Calculated properties

At the ωB97M-V//ωB97X-D3(BJ) level, the reaction InHFCl(g) → InFCl(g) + H(g) (remark: not checked against measurements) shows a bond dissociation energy at 0 K of 2.91 eV.
According to CCSD(T)//ωB97X-D3(BJ), the reaction SiHFBrI(g) → SiFBrI(g) + H(g) (remark: not checked against measurements) has a bond dissociation energy at 0 K of 3.83 eV.
At the r2SCAN-D4//ωB97X-D3(BJ) level, the reaction CrO2(g) → CrO(g) + O(g) (remark: not checked against measurements; the double hybrid and the other functionals disagree) shows a bond dissociation energy at 0 K of 5.44 eV.
At the B2GP-PLYP-D3(BJ)//ωB97X-D3(BJ) level, the reaction HfOCl2(g) → HfOCl(g) + Cl(g) (remark: not checked against measurements) shows a bond dissociation energy at 0 K of 4.93 eV.
According to ωB97M-V//ωB97X-D3(BJ), the gas-phase dissociation BMe3(NH3) → BMe2(NH3) + CH3 (remark: not checked against measurements) has a bond dissociation energy at 0 K of 4.21 eV.
According to B2GP-PLYP-D3(BJ)//ωB97X-D3(BJ), the gas-phase dissociation GeF4(NMe3) → GeF4 + NMe3 (remark: not checked against measurements) has a bond dissociation energy at 0 K of 1.01 eV.
According to PBE0-D3(BJ)//ωB97X-D3(BJ), the gas-phase dissociation B(SiCl3)Cl2 → B(SiCl3)Cl + Cl (remark: not checked against measurements) has a bond dissociation energy at 0 K of 5.02 eV.
According to CCSD(T)//ωB97X-D3(BJ), the gas-phase dissociation BH3(thf) → BH3 + THF (thf: tetrahydrofuran) (remark: not checked against measurements) has a bond dissociation energy at 0 K of 0.87 eV.
At the B2GP-PLYP-D3(BJ)//ωB97X-D3(BJ) level, the gas-phase dissociation NiI2 → NiI + I (remark: not checked against measurements) shows a bond dissociation energy at 0 K of 1.86 eV.
At the B2GP-PLYP-D3(BJ)//ωB97X-D3(BJ) level, the gas-phase dissociation ZrCp(NH2) → Zr(NH2) + Cp (remark: not checked against measurements; a ground state's spin is unsure; spin-contaminated) shows a bond dissociation energy at 0 K of 4.69 eV.
At the PBE0-D3(BJ)//ωB97X-D3(BJ) level, the gas-phase dissociation Zn(GeH3)Cl → Zn(GeH3) + Cl (remark: not checked against measurements) shows a bond dissociation energy at 0 K of 4.47 eV.
According to B2GP-PLYP-D3(BJ)//ωB97X-D3(BJ), the gas-phase dissociation GaCl3(NHMe2) → GaCl3 + HNMe2 (remark: not checked against measurements) has a bond dissociation energy at 0 K of 1.69 eV.
According to ωB97M-V//ωB97X-D3(BJ), the gas-phase dissociation Ir(hfac) → Ir + hfac (hfac: hexafluoroacetylacetonato) (remark: not checked against measurements; includes a large, rough spin-orbit shift) has a bond dissociation energy at 0 K of 3.35 eV.
According to ωB97M-V//ωB97X-D3(BJ), vapor-phase SiF3(NiPr2) splitting into neutral SiF3 and NiPr2 fragments (remark: not checked against measurements) has a bond dissociation energy at 0 K of 4.59 eV.
According to ωB97M-V//ωB97X-D3(BJ), vapor-phase TaF5(C2H4) splitting into neutral TaF5 and C2H4 fragments (remark: not checked against measurements) has a bond dissociation energy at 0 K of 0.46 eV.
According to ωB97M-V//ωB97X-D3(BJ), the dissociation of gaseous Sb(SiH3) into Sb and SiH3 (remark: not checked against measurements) has a bond dissociation energy at 0 K of 2.25 eV.